Computed values

| Formula | Space group | Case | Functional | Remark | Result |
|---|---|---|---|---|---|
| CsZnP | P-6m2, hexagonal | - | PBEsol | - | min. optical phonon freq. at Γ (imag. as negative) 68.09 cm-1 |
| Ru₂NiCuAl₆ | Amm2, orthorhombic | - | PET-OMat-S (machine-learned potential) | - | min. optical phonon freq. at Γ (imag. as negative) 40.96 cm-1 |
| SrAl₂ZrO₆ | R32, rhombohedral | - | rigid-ion Morse (force field) | - | min. optical phonon freq. at Γ (imag. as negative) -227.7 cm-1 |
| C₉H₆FNO₃Se | P-1, triclinic | - | r2SCAN+D3(BJ)-ATM | - | min. optical phonon freq. at Γ (imag. as negative) 36.78 cm-1; average high-frequency dielectric constant 2.866; n_∞ (orientational average) 1.693 |
| WCo₇ | Fm-3m, cubic | - | PET-OMat-S (machine-learned potential) | - | min. optical phonon freq. at Γ (imag. as negative) 92.12 cm-1 |
| Ba₂PbAl | R3m, rhombohedral | - | PET-OMat-S (machine-learned potential) | - | min. optical phonon freq. at Γ (imag. as negative) 56.96 cm-1 |
| tetragonal CsO₂ | I4/mmm, tetragonal | under biaxial strain of +2.4% in the (001) plane, other dimensions fixed | optB88-vdW | - | min. optical phonon freq. at Γ (imag. as negative) 119.4 cm-1 |
| ordered Cd₀.₆Zn₀.₄Te | R3m, rhombohedral | - | SevenNet-l3i5 (machine-learned potential) | - | min. optical phonon freq. at Γ (imag. as negative) 22.07 cm-1 |
| Ba₂HfNbSe₆ | P4/mmm, tetragonal | - | MACE-MPA-0 (machine-learned potential) | - | min. optical phonon freq. at Γ (imag. as negative) -73.43 cm-1 |
| Hf₆Zn₄CdSi | Cmmm, orthorhombic | - | PET-MAD-S 1.6 (machine-learned potential) | - | min. optical phonon freq. at Γ (imag. as negative) 72.25 cm-1 |
| Ba₂GeF₈ | C2/m, monoclinic | - | PET-MAD-S 1.6 (machine-learned potential) | - | min. optical phonon freq. at Γ (imag. as negative) 58.35 cm-1 |
| MnCo₄Fe₄ | I4/mmm, tetragonal | - | PBEsol | doubtful | min. optical phonon freq. at Γ (imag. as negative) 177.1 cm-1 |
| Sn₃SbO₄F₃ | R3, rhombohedral | - | SevenNet-l3i5 (machine-learned potential) | - | min. optical phonon freq. at Γ (imag. as negative) 55.07 cm-1 |
| La2PtNi3 | R-3m | - | HISS | - | min. optical phonon freq. at Γ (imag. as negative) 63.90 cm-1 |
| Sc₃CoIn₂ | P4/mmm, tetragonal | - | MACE-MPA-0 (machine-learned potential) | - | min. optical phonon freq. at Γ (imag. as negative) 64.91 cm-1 |
| CdBAsO5 | P3121 | - | MACE-MPA-0 (machine-learned potential) | - | min. optical phonon freq. at Γ (imag. as negative) -117.8 cm-1 |
| Fe₂Co₂Si | R-3m, rhombohedral | - | LDA | - | min. optical phonon freq. at Γ (imag. as negative) 225.0 cm-1 |
| Pt₈Cu | I4/mmm, tetragonal | - | PBEsol | - | min. optical phonon freq. at Γ (imag. as negative) 97.38 cm-1 |
| RuNi₃GeSi₃ | R3, rhombohedral | - | MACE-MPA-0 (machine-learned potential) | - | min. optical phonon freq. at Γ (imag. as negative) 111.7 cm-1 |
| Cr₃Pt₄Cu | P4/mmm, tetragonal | - | PBEsol | not the ground state | min. optical phonon freq. at Γ (imag. as negative) 57.52 cm-1 |
| Y₃CoAl₃Si₂ | P-62m, hexagonal | - | SevenNet-0 (machine-learned potential) | - | min. optical phonon freq. at Γ (imag. as negative) 88.74 cm-1 |
| Ga₇P₄Sb₃ | R3m, rhombohedral | - | PET-OMat-S (machine-learned potential) | - | min. optical phonon freq. at Γ (imag. as negative) 29.88 cm-1 |
| Pd2CuSn | P4/mmm | at 2 GPa | optB88-vdW | - | min. optical phonon freq. at Γ (imag. as negative) 82.88 cm-1 |
| B₂Al₄P₃Sb₃ | P-4m2, tetragonal | - | PET-MAD-S 1.6+D3(BJ) (machine-learned potential) | - | min. optical phonon freq. at Γ (imag. as negative) 55.53 cm-1 |